DFT results

compound  space group  system  experimental value  theory  result
HfTa2Pt2S10  C2/m  at 4.5 GPa  -  rev-vdW-DF2  reflectance R at λ = 589 nm 40.05 %; index of refraction at 589 nm 3.287; extinction coefficient at 589 nm 1.885; index of refraction at 193 nm 2.219; extinction coefficient at 193 nm 1.695
Ba₂MgSeO₆  Fm3̄m, No. 225  -1.2% (001) biaxial strain  -  HSE06  reflectance R at λ = 589 nm 11.07 %; index of refraction at 589 nm 1.997; extinction coefficient at 589 nm 0.000; index of refraction at 193 nm 2.014; extinction coefficient at 193 nm 0.105
Al₂F₃  C2/m, No. 12  -  -  r²SCAN  reflectance R at λ = 589 nm 9.026 %; index of refraction at 589 nm 1.615; extinction coefficient at 589 nm 0.512; index of refraction at 193 nm 1.313; extinction coefficient at 193 nm 0.359
HfRhIn₅  P4/mmm, No. 123  at p = 1 GPa  -  r²SCAN  reflectance R at λ = 589 nm 53.53 %; index of refraction at 589 nm 3.300; extinction coefficient at 589 nm 3.149; index of refraction at 193 nm 1.004; extinction coefficient at 193 nm 2.460
P  P4₂/mnm, No. 136  -  P (I-43m): refractive index 2.1442 (at 589 nm, isotropic form)  v2-sregTM  reflectance R at λ = 589 nm 66.82 %; index of refraction at 589 nm 3.912; extinction coefficient at 589 nm 4.799; index of refraction at 193 nm 1.078; extinction coefficient at 193 nm 2.332
PTeSe₃  P2₁/m, No. 11  at p = 6 GPa  -  r²SCAN  reflectance R at λ = 589 nm 40.09 %; index of refraction at 589 nm 2.907; extinction coefficient at 589 nm 2.036; index of refraction at 193 nm 1.101; extinction coefficient at 193 nm 2.332
HfNbPtS₆  P3m1, No. 156  +2% strain along [112̄0], no Poisson relaxation  -  SCAN+rVV10  reflectance R at λ = 589 nm 35.25 %; index of refraction at 589 nm 3.692; extinction coefficient at 589 nm 0.889; index of refraction at 193 nm 2.296; extinction coefficient at 193 nm 1.773
Sc2C  P-3m1  -  -  PBEsol  reflectance R at λ = 589 nm 35.97 %; index of refraction at 589 nm 2.598; index of refraction at 193 nm 1.625; extinction coefficient at 193 nm 2.011